Calculated properties

We ran CCSD(T)//ωB97X-D3(BJ) on the gas-phase protolysis RuOF4 + HI → RuOF3I + HF (remark: the same calculation in ωB97M-V missed its lab check on transition metals' reaction enthalpies) and found that its Δ$_r$H(298 K) is -91.1 kJ/mol. When the gas-phase abstraction Ru(η4-C4H6)(η6-C6H5Et) + O → Ru(cyclo[C(CH$_2$CH$_2$)CHCHCHCHCH])(CH$_2$CHCHCH$_2$) + OH (PhEt: ethylbenzene) is calculated with r2SCAN-D4//ωB97X-D3(BJ) (remark: the same calculation in ωB97M-V missed its lab check on transition metals' reaction enthalpies), the Δ$_r$H(298 K) is -32.9 kJ/mol. We ran CCSD(T)//ωB97X-D3(BJ) on the gas-phase ligand exchange RuOF4 + BCl3 → RuOClF3 + BCl2F (remark: not checked against measurements) and found that its Δ$_r$H(298 K) is -106.0 kJ/mol. We ran PW6B95-D3(BJ)//ωB97X-D3(BJ) on the gas-phase reaction MoO2(acac)2 + SiH3NHSiH3 → MoO2(N(SiH3)2)(acac) + Hacac (second reactant: a molecular model of an imide bridge; surface modeled: silicon nitride; Hacac: acetylacetone (enol), acac: acetylacetonate) (remark: not checked against measurements) and found that its Δ$_r$H(298 K) is 44.1 kJ/mol.